First-principles data

Hg2InNbS2 [P-6m2] by r2SCAN+rVV10 => magnetic moment 0.00 μB/atom
Li2PdAu [I-4m2] by r2SCAN => density 8.94 g/cm³, energy above competing phases 39 meV/atom, cohesive energy 3.12 eV/atom, states at Fermi level 0.24 per eV per atom